Calculations on a Ta atom (bonded to 5 Cl, and to 3 Co of the surface) of intact adsorbed TaCl5 on pristine cobalt (0001) substrate (1.19 nm⁻² coverage) with r2SCAN+rVV10 yield a shortest bond length Ta-Cl of 2.36 Å, a longest bond length Ta-Cl of 2.57 Å, a shortest bond length Ta-Co (to the surface) of 2.41 Å, a longest bond length Ta-Co (to the surface) of 2.77 Å and a height above the adsorbate-free surface's top heavy atom of 2.2 Å.